## free-standing (1̄11) slab of monoclinic (P21/c) HfO₂ with 5 cation layers, with 1 HCl taken up on each face per 44 Å² cell
one-shot HSE06 on r²SCAN+rVV10 orbitals and geometries results
remark: this method missed its lab check; sensitive to the arrangement of H; the k-mesh can miss a band edge
ionisation potential from the bulk valence band maximum averaged over the two faces: 8.13 eV

## a free-standing (010) film of 5 cation layers cut from polar orthorhombic (Pca21) Hf0.5Zr0.5O2, polar axis c, Hf and Zr in alternate planes, bare
HSE06 on r²SCAN+rVV10 geometries results
remark: not checked against measurements; the k-mesh can miss a band edge
higher of the two faces' vacuum levels minus the valence band edge energy: 8.18 eV
IE (lower-E_vac face): 7.87 eV
electron affinity χ on the side with the higher vacuum level: 3.17 eV
electron affinity relative to the lower of the film's two vacuum levels: 2.87 eV
computed band gap (counting any surface states): 5.00 eV

## free-standing (1̄01) slab of monoclinic (P21/c) ZrO₂ with 8 cation layers, with 1 NH3 taken up on each face per 35 Å² cell
one-shot HSE06 on r²SCAN+rVV10 orbitals and geometries results
remark: this method missed its lab check; sensitive to the arrangement of H; the k-mesh can miss a band edge
ionisation potential from the bulk valence band maximum averaged over the two faces: 6.36 eV